Computed values

spinel Mg$_{2}$VO$_{4}$, Sb substitutional on Mg, substitution level 1/8
functional: PBEsol
density of states within about 0.4 eV of the Fermi level: 0.356 states/eV per atom
spin polarisation near the Fermi level: 99.86 %
net spin moment of the cell: 5 μB
largest spin moment on one atom: 1.029 μB